{"compound": "C1 Cd1 N2", "space_group": "R-3m", "system": "vanadium replacing Cd, 25% V", "method": "vdW-DF-cx", "net μ_spin per cell [μ_B]": 3, "maximum local spin moment [μ_B]": 2.627}
{"compound": "Ga2 N4 Sn1 Zn1", "space_group": "Pmm2", "system": "neutral interstitial N, 32-atom cell", "method": "optB88-vdW", "net μ_spin per cell [μ_B]": 0.975, "maximum local spin moment [μ_B]": 0.372}
{"compound": "GaAl5N6", "space_group": "P3m1", "system": "neutral N vacancy (site 4 of 6), 48-atom cell", "method": "PBEsol", "remark": "doubtful", "net μ_spin per cell [μ_B]": 0.188, "maximum local spin moment [μ_B]": 0.006}
{"compound": "Ca1 Ge2 Mn1 O7", "space_group": "C2", "system": "Cl replacing O (site 2 of 4), 1 in 21", "method": "BEEF-vdW", "net μ_spin per cell [μ_B]": 9.999, "maximum local spin moment [μ_B]": 3.520}
{"compound": "Ba3SiO5", "space_group": "I4/mcm", "system": "Bi substituting for Ba (10-fold site), 1 in 12", "method": "r2SCAN", "net μ_spin per cell [μ_B]": 1}
{"compound": "S8 Sn3 Ti1", "space_group": "R-3m", "system": "P replacing S (next to 2 Sn and 1 Ti), 1 in 16", "method": "r2SCAN", "net μ_spin per cell [μ_B]": 1, "maximum local spin moment [μ_B]": 0.333}
{"compound": "pyrochlore Y2V2O7", "system": "Fe replacing vanadium, 1 in 8", "method": "HISS", "net μ_spin per cell [μ_B]": 11, "maximum local spin moment [μ_B]": 4.044}
{"compound": "O2 Si1", "space_group": "P1", "system": "H replacing O (site 3 of 8), 1 in 32", "method": "LDA", "net μ_spin per cell [μ_B]": 1, "maximum local spin moment [μ_B]": 0.286}
{"compound": "Cr1 Pt6 Sb1", "space_group": "P4/mmm", "system": "neutral Sb vacancy, 32-atom cell", "method": "PBEsol", "remark": "doubtful", "net μ_spin per cell [μ_B]": 11.65}
{"compound": "ordered Mg0.125Zn0.875O", "space_group": "C2", "system": "neutral Zn vacancy (site 2 of 4), 32-atom cell", "method": "PBEsol", "remark": "doubtful: the moment doesn't fit the electron count, so bands are partly filled on this k-mesh", "net μ_spin per cell [μ_B]": 1.595, "maximum local spin moment [μ_B]": 0.235}
{"compound": "Al2 Fe3 Si3", "space_group": "P-1", "system": "Sn replacing Al (15-fold site), 1 in 8", "method": "r2SCAN", "remark": "doubtful", "net μ_spin per cell [μ_B]": 1, "maximum local spin moment [μ_B]": 0.994}
{"compound": "orthorhombic CuGeO3", "system": "Te replacing Cu, 1 in 8", "method": "r2SCAN+D3(BJ)", "remark": "not the ground state; doubtful", "net μ_spin per cell [μ_B]": 7}